Calculated properties

r2SCAN meta-GGA gives FeIn (Cmmm) a volume of 18.6 Å³/atom.
DD-r²SCANH gives ZnHOF (R3m) (started as R3m) a computed smallest direct gap of 7.614 eV.
GGA-PBEsol gives Mn2FeB2 (Cmmm) a volume of 8.6 Å³/atom.
r2SCAN meta-GGA predicts that Rb4TeHI (I4mm) has a mean electron effective mass of 0.52 m_e.
r2SCAN meta-GGA predicts that Cs2H2S (I4/mmm) has a volume of 27.3 Å³/atom.
HISS gives HfSnS2Te2 (P3m1) (+2% uniaxial strain along [11-20]) a computed band gap of 0.00 eV.
PET-OMAD-S (machine-learned potential) gives NbWTiC3 (Cm) a bulk modulus of 266 GPa.
HSEsol gives TiW2Co (Imm2) a lowest optical phonon at the zone centre (negative if imaginary) of 150.3 cm⁻¹.
r²SCAN+SOC gives ZrTa2Si2 (P4/mbm) a volume of 16.5 Å³/atom.
r²SCAN+D3(BJ) predicts that MgLa2SiO6 (R-3) has a formation energy of -3.51 eV/atom.
GGA-PBEsol predicts that TiNbMoCu5 (P4/mmm) has a formation energy of 0.05 eV/atom.
GGA-PBEsol gives Ta2V2CN (P-3m1) a lowest optical phonon at the zone centre (negative if imaginary) of 87.07 cm⁻¹, a resistivity from phonons at 300 K (in the basal plane) of 22.25 μΩ cm, a resistivity from phonons at 300 K (along c) of 23.41 μΩ cm, an electron-phonon coupling constant λ of 0.372 and an electrons' mean free path at 300 K of 6.569 nm.